Q: What does PBEsol give for substitutional Pd on the Ru site (site 1 of 2) in Ru2CoNiAl4 in P4/mmm (on 1 of 8 sublattice sites)?
A: The density of electronic states g(E) within roughly 0.4 eV on either side of the Fermi level is 0.284 states/eV per atom.